DFT results

## non-crystalline InGaZnO4, In atom (bonded to 5 O; 3.55 Å from the defect) at an O vacancy holding one H (charge -1; as H on metal; the missing O was bonded to 2 In, 1 Ga and 1 Zn; nearest metals In at 2.1 Å, Ga at 2.1 Å, Zn at 2.2 Å, In at 2.3 Å and Zn at 3.3 Å)
DFT-r2SCAN results
remark: not checked against measurements; a learned potential made the glass; it may ionize in a larger cell; metals trap two of the electrons, and in HSE06 such forms are almost never as stable as charge +1; without the cell's charged background, about 0.2 eV higher per unit of positive charge; with the core hole its sign may differ
In 1s binding energy shift without final-state effects, relative to the In average in the defect-free film: 0.11 eV
initial-state ΔBE(In 1s) vs. the same atom without the defect: 0.08 eV